Simulation summary

Within DFT (r2SCAN), an ordered alloy formed by replacing 1 out of every 8 Si atoms with B in silicon in Fd-3m (neutral Si7B cell of symmetry P-43m, in shear on (111) along [11-2], other stresses relaxed) is found to have a shortest Si-Si distance (among the unstrained crystal's neighbours, at the highest stress) of 2.31 Å, a longest Si-Si distance (among the unstrained crystal's neighbours, at the highest stress) of 2.53 Å, a shortest Si-B distance (among the unstrained crystal's neighbours, at the highest stress) of 2.02 Å and a longest Si-B distance (among the unstrained crystal's neighbours, at the highest stress) of 2.10 Å. the [010]-tilt symmetric (105) grain boundary in WSi2 (C11b structure) was studied in DFT (r2SCAN), where its shortest Si-Si distance equals 2.30 Å, its shortest Si-W distance equals 2.43 Å and its shortest W-W distance equals 3.15 Å.